Computed values

With PBEsol, we obtain for MgCu2SnSe4 (space group P-42m, no. 111) an elastic stiffness constant C33 of 77.24 GPa, an elastic stiffness constant C44 of 27.22 GPa, a polycrystalline Poisson's ratio ν (Hill average) of 0.350, a longitudinal wave velocity of the polycrystalline aggregate of 4.125 km/s, a transverse sound velocity v_t of the polycrystalline aggregate of 1.983 km/s and a Debye temperature derived from elastic moduli of 231.4 K.

With HSE06, we obtain for TiCuGeSi (space group P4/nmm, no. 129) an elastic stiffness constant C33 of 209.2 GPa, an elastic stiffness constant C44 of 104.5 GPa, a polycrystalline Poisson's ratio ν (Hill average) of 0.232, a longitudinal wave velocity of the polycrystalline aggregate of 6.392 km/s, a transverse sound velocity v_t of the polycrystalline aggregate of 3.776 km/s and a Debye temperature derived from elastic moduli of 513.6 K.

Calculations on InAl5N6 (space group R3, no. 146) with r²SCAN yield an elastic stiffness constant C33 of 359.5 GPa, an elastic stiffness constant C44 of 104.9 GPa, a polycrystalline Poisson's ratio ν (Hill average) of 0.255, a Vickers hardness predicted by an empirical model of 17.46 GPa, a longitudinal wave velocity of the polycrystalline aggregate of 9.219 km/s and a transverse sound velocity v_t of the polycrystalline aggregate of 5.284 km/s.

With PBEsol, we obtain for LaLuV2O8 (space group I-4m2, no. 119) an elastic stiffness constant C33 of 303.2 GPa, an elastic stiffness constant C44 of 40.13 GPa, a polycrystalline Poisson's ratio ν (Hill average) of 0.347, a longitudinal wave velocity of the polycrystalline aggregate of 5.836 km/s, a transverse sound velocity v_t of the polycrystalline aggregate of 2.824 km/s and a Debye temperature derived from elastic moduli of 394.2 K.

With PBEsol, we obtain for ZrAuGa (space group P6_3mc, no. 186) an elastic stiffness constant C33 of 185.1 GPa, an elastic stiffness constant C44 of 76.89 GPa, a Drude plasma energy ħω_p averaged over directions of 2.597 eV, a basal-plane Drude plasma energy ħω_p of 2.746 eV, a ħω_p,c of 2.272 eV and a ρ_0λ averaged over transport directions of 30.98 10⁻¹⁶ Ω m².

With PBEsol, we obtain for TiNb2Al2 (space group P4/mbm) an elastic stiffness constant C33 of 229.1 GPa, an elastic stiffness constant C44 of 127.9 GPa, a polycrystalline Poisson's ratio ν (Hill average) of 0.230, a longitudinal wave velocity of the polycrystalline aggregate of 7.028 km/s, a transverse sound velocity v_t of the polycrystalline aggregate of 4.162 km/s and a Debye temperature derived from elastic moduli of 536.9 K.

With LDA, we obtain for MgLu2SnO6 (space group R-3, no. 148) an elastic stiffness constant C33 of 174.2 GPa, an elastic stiffness constant C44 of 63.11 GPa, a polycrystalline Poisson's ratio ν (Hill average) of 0.271, a longitudinal wave velocity of the polycrystalline aggregate of 5.197 km/s, a transverse sound velocity v_t of the polycrystalline aggregate of 2.911 km/s and a Debye temperature derived from elastic moduli of 421.0 K.

Calculations on Fr2K2OCl2 (space group I4/mmm) with PBEsol yield an elastic stiffness constant C33 of 22.25 GPa, an elastic stiffness constant C44 of 1.71 GPa and a polycrystalline Poisson's ratio ν (Hill average) of 0.324.

With PBEsol, we obtain for MgYAu2Zn2 (space group P-3m1, no. 164) an elastic stiffness constant C33 of 111.9 GPa, an elastic stiffness constant C44 of 26.74 GPa, a Drude plasma energy ħω_p averaged over directions of 5.972 eV, a basal-plane Drude plasma energy ħω_p of 6.029 eV, a ħω_p,c of 5.855 eV and a ρ_0λ averaged over transport directions of 10.85 10⁻¹⁶ Ω m².

With PBEsol, we obtain for Ca3Mg2Cu2As4 (space group P-3m1) an elastic stiffness constant C33 of 87.97 GPa, an elastic stiffness constant C44 of 41.37 GPa, a polycrystalline Poisson's ratio ν (Hill average) of 0.217, a longitudinal wave velocity of the polycrystalline aggregate of 5.266 km/s, a transverse sound velocity v_t of the polycrystalline aggregate of 3.165 km/s and a Debye temperature derived from elastic moduli of 379.2 K.

Calculations on Nb4InC2Te (space group P-6m2, no. 187) with PBEsol yield an elastic stiffness constant C33 of 285.7 GPa, an elastic stiffness constant C44 of 89.03 GPa, a polycrystalline Poisson's ratio ν (Hill average) of 0.281, a longitudinal wave velocity of the polycrystalline aggregate of 5.889 km/s, a transverse sound velocity v_t of the polycrystalline aggregate of 3.250 km/s and a Debye temperature derived from elastic moduli of 431.5 K.

Calculations on BaSrCuZn (space group R3m) with PBEsol yield an elastic stiffness constant C33 of 23.08 GPa, an elastic stiffness constant C44 of 5.93 GPa, a Drude plasma energy ħω_p averaged over directions of 3.673 eV, a basal-plane Drude plasma energy ħω_p of 3.908 eV, a ħω_p,c of 3.150 eV and a ρ_0λ averaged over transport directions of 17.82 10⁻¹⁶ Ω m².